AlWTaTi (F4̄3m) was studied in PET-MAD-S 1.6 (machine-learned potential), where its bulk modulus K equals 154 GPa.